Formula; Symmetry; Method; E_g (r2SCAN+SOC) [eV]
Ga2UO6; P-31m; r2SCAN with spin-orbit coupling; 1.49
ordered CuAlSe0.5S1.5; #5; r2SCAN with spin-orbit coupling; 2.11